cubic strontium hafnate (Pm-3m) was studied in WC (remark: doubtful: it includes the strain energy of another functional's geometry), where its energy relative to the Pnma structure equals 45.85 meV/atom. germanium difluoride (P212121) was studied in PET-MAD-S 1.6 (machine-learned potential) (remark: doubtful: it includes the strain energy of another functional's geometry), where its energy relative to the Pnma structure equals 0.79 meV/atom. PtSi (F-43m) was studied in DFT-PBE (remark: doubtful: it includes the strain energy of another functional's geometry), where its energy relative to the Pnma structure equals 278.6 meV/atom. Within DFT-PBE, chromium monophosphide (P63/mmc) (remark: doubtful) is found to have an energy relative to the Pnma structure of 464.6 meV/atom. NbPO5 (P4/nmm) (started as P4/nmm) was studied in DFT (LDA) (remark: doubtful: it includes the strain energy of another functional's geometry), where its energy relative to the Pnma structure equals -2.13 meV/atom. Within MACE-MPA-0 (machine-learned potential), LiTaO3 (P4/mbm) is found to have an energy relative to the Pnma structure of -20.33 meV/atom. rock-salt GeS (Fm-3m) was studied in DFT (LDA) (remark: doubtful: it includes the strain energy of another functional's geometry), where its energy relative to the Pnma structure equals 16.98 meV/atom. HfSi (P63/mmc) was studied in PET-OMat-S (machine-learned potential), where its energy relative to the Pnma structure equals 661.8 meV/atom. Within LAK, NiSi (P63/mmc) (remark: doubtful: it includes the strain energy of another functional's geometry) is found to have an energy relative to the Pnma structure of 484.5 meV/atom. Within TPSS, fluorite-type barium chloride (remark: doubtful: it includes the strain energy of another functional's geometry) is found to have an energy relative to the Pnma structure of -28.65 meV/atom. Within PBE+D4, HgO (F-43m) is found to have an energy relative to the Pnma structure of 116.0 meV/atom. PdSi (F-43m) was studied in PET-OMAD-S (machine-learned potential), where its energy relative to the Pnma structure equals 611.2 meV/atom. Within optB88-vdW, IrS2 (P-3m1) (remark: doubtful: it includes the strain energy of another functional's geometry) is found to have an energy relative to the Pnma structure of 110.9 meV/atom. perovskite YVO3 (Pnma) (started as P21/c) was studied in PET-OMat-S (machine-learned potential), where its energy relative to the Pnma structure equals 0.14 meV/atom. cubic strontium stannate (Pm-3m) was studied in PBE+D3(BJ) (remark: doubtful: it includes the strain energy of another functional's geometry), where its energy relative to the Pnma structure equals 52.95 meV/atom. cubic lead(II) fluoride (started as fluorite) was studied in DFT-PBE (remark: doubtful: it includes the strain energy of another functional's geometry), where its energy relative to the Pnma structure equals -25.87 meV/atom.